{"formula": "wurtzite GaN", "sg": "P63mc", "case": "interstitial Fe, charge +2, spin 2, about Cs symmetry, nucleus: Ga with 4 N at 1.93 to 1.98 Å, 4.06 Å from the atom with the most spin, mean of 2 alike", "xc": "HSE06", "remark": "the isotropic part lacks core polarization", "isotropic ⁶⁹Ga hyperfine coupling a [MHz]": 20.7, "axial ⁶⁹Ga hyperfine coupling b (A∥ = a + 2b) [MHz]": 1.61}